Computed values

r2SCAN+rVV10 run on FrTiSe2 [C2/c] finished: Ti 3d electron count per atom (filled states) = 2.7, normalized first moment of the occupied Ti 3d projected density of states about the VBM = -2.03 eV, Se 4p electron count per atom (filled states) = 4.8, normalized first moment of the occupied Se 4p projected density of states about the VBM = -2.73 eV